Simulation summary

AMSET without the carriers' screening of phonons (r2SCAN's bands fitted to HSE06's, with spin-orbit coupling) predicts that ordered Mg0.2Zn0.8Te (I-4) (temperature: 900, bands: hse06, carriers: holes, doping: 19) has a μ_p at 900 K from AMSET of 17 cm2/V·s, a hole drift mobility along the second-best axis at T = 900 K from AMSET of 17 cm2/V·s, a polar optical phonon (POP) fraction of intrinsic hole scattering at 900 K of 94 %, an inverse hole lifetime due to polar phonons in the impurity-free crystal at 900 K of 157.7 per ps, a hole drift mobility μ computed using AMSET at a carrier density of 10¹⁹ cm⁻³ and 900 K of 15 cm2/V·s and a hole conductivity σ_p from AMSET (10¹⁹ holes/cm³, 900 K) of 25 S/cm.